DFT results

Formula; Space group; System; Theory; Remark; Result
La2CdCuSi2; P-6m2; -; DFT-r2SCAN; doubtful; phonon-limited resistivity at 300 K 198 μΩ cm
Ni4Se3O; I-42m; -; AM05; doubtful: the cell and its end members may not have kept one structure; energy of mixing from NiO and NiSe in the P42/mmc structure 101.9 meV/atom
ordered RbNa0.5Li0.5Te; P-4m2; -; PET-OMat-S (machine-learned potential); -; bulk modulus 17 GPa
Rb2CaMgAs2; P-4m2; on the lattice of K2CaMgAs2; DFT-HSE06; -; theoretical band gap 2.0 eV
B1 AlAs; -; -; PET-MAD-S 1.6 (machine-learned potential); -; energy relative to the zinc blende structure 351.6 meV/atom
Li2TlInI4; P2/m; -; DFT-r2SCAN; -; hole mass (harmonic mean over directions) 0.503 m_e
B2 RhAl; -; -3% (110) biaxial strain, out-of-plane dimension fixed; rev-vdW-DF2; without LO-TO splitting; top optical phonon 337 cm-1
GeSi5C5Sn; P3m1; -0.8% equibiaxial strain in (0001); DFT-PBEsol; -; lowest optical phonon at the zone centre (negative if imaginary) 61.60 cm⁻¹